First-principles data

CH₂CNHC* dissociation to CH₂CNC* + H* at the (111) surface of rhodium
functional: r²SCAN+rVV10//rev-vdW-DF2
remark: the same calculation in rev-vdW-DF2 missed its lab check; the slab's lower magnetic state isn't used
transition-state energy relative to the adsorbed reactant: 1.34 eV

H_i in a-In-Ga-Zn-O (In:Ga:Zn = 1:2:1), 171-atom supercell, sample 4
functional: HISS
remark: a learned potential made the glass; the activation energy is too high, to judge by measurements
percolation barrier for migration, referenced to the deepest site, charge +1: 1.38 eV

t-phase ZrO₂ (space group P42/nmc) with 6.25 cation% Si, -2% biaxial strain relative to the polar phase's (111) plane, lowest-energy orientation for this phase, one Zr₃₀Si₂O₆₄ SQS cell
functional: r²SCAN+rVV10
remark: this method missed its lab check; functionals disagree widely
εr^S (static, mean): 75.9
clamped static out-of-plane κ for a fourfold axis about 55° to the film normal: 112.3
minimum principal value of the static relative permittivity tensor at fixed strain: 19.5
intermediate principal component of the static permittivity tensor (clamped): 37.3
largest principal static εr at constant strain: 170.9

Cd:ZrO₂ in the antipolar Pbca phase, 3.12 cation% Cd, with compensating V_O on 1.56% of O sites, unstressed, disorder represented by a single Zr₃₁CdO₆₃ quasirandom cell
functional: r²SCAN+rVV10
remark: not checked against measurements
short lattice constant of the pseudocubic cell: 5.033 Å
intermediate pseudocubic lattice constant: 5.103 Å
pseudocubic long-axis length: 5.263 Å